DFT results

According to HSE06 hybrid DFT, a Ga vacancy near the interface of Al2O3 on GaN(0001) (6.1 Å into the GaN from interface 1, the Ga face, (0001), of GaN against Al2O3, at a site bonded to 4 N) (remark: one site in one model; a metastable level; the defect moves or rebonds away from this site; this method missed its lab check) has a +3/+2 CTL relative to the GaN VBM of 0.93 eV, an E$_{C}$ − E$_{t}$ (+3/+2, GaN) of 2.28 eV, an ε(+3/+2) − E$_{VBM}$, a-Al$_{2}$O$_{3}$ of 1.30 eV and a depth of the (+3/+2) defect level below the conduction band edge of amorphous Al$_{2}$O$_{3}$ of 4.14 eV.
According to TASK, a Ga dangling bond (backed by three N) with Si in place of the Ga near the interface of SiO2 on the polar faces of GaN (0.6 Å into the GaN from interface 1, the Ga face, (0001), of GaN against SiO2) (remark: one site in one model; the same calculation in HSE06 missed its lab check) has a +2/+1 CTL relative to the GaN VBM of 1.48 eV and a +1/0 CTL relative to the GaN VBM of 2.49 eV.